Calculated properties

At the PBEsol level, GdRhH6 (R-3m) shows a C33 of 121.8 GPa, a C44 of 43.75 GPa, a largest local magnetic moment (spin contribution) of 6.886 Bohr magnetons, a Poisson's ratio (Hill) of 0.242, a polycrystalline longitudinal elastic wave velocity v_l of 4.623 km s⁻¹ and a polycrystalline transverse sound velocity of 2.696 km s⁻¹.
According to HSE06, AlInZr4 (P-6m2, no. 187) has a C33 of 197.0 GPa, a C44 of 60.17 GPa, a Poisson's ratio (Hill) of 0.281, a polycrystalline longitudinal elastic wave velocity v_l of 5.242 km s⁻¹, a polycrystalline transverse sound velocity of 2.894 km s⁻¹ and a θ_D^el of 345.7 K.
At the LDA level, PdRbO6Br (P312, no. 149) shows a C33 of 69.38 GPa, a C44 of 18.10 GPa, a Poisson's ratio (Hill) of 0.302, a polycrystalline longitudinal elastic wave velocity v_l of 4.851 km s⁻¹, a polycrystalline transverse sound velocity of 2.585 km s⁻¹ and a θ_D^el of 351.9 K.
According to PBEsol, Na2CsP (R-3m, no. 166) has a C33 of 17.58 GPa, a C44 of 5.47 GPa, a Poisson's ratio (Hill) of 0.213, a polycrystalline longitudinal elastic wave velocity v_l of 3.163 km s⁻¹, a polycrystalline transverse sound velocity of 1.909 km s⁻¹ and a θ_D^el of 198.9 K.